{"compound": "chlorinated α-phase Al2O3(0001) bearing 5.1 terminal chlorine (Cl) and 5.1 bridging OH groups per nm²", "system": "Al atom (in C4H10AlO; bonded to O and C, and to 3 O of the surface) of the adsorbed product of the step O-H* + AlMe2(OiPr) → O-AlMe(OiPr)* + CH4, coverage = 0.73/nm2", "method": "r²SCAN on r²SCAN+rVV10 geometries", "remark": "the product may have lower forms", "net Bader charge of the aluminum atom in the ground state [e]": 2.40, "Bader charge of Al with the core hole (hole charge included) [e]": 2.65, "increase in the adsorbate's Bader electron population with the core hole (an overestimate of the charge transfer)": 0.35}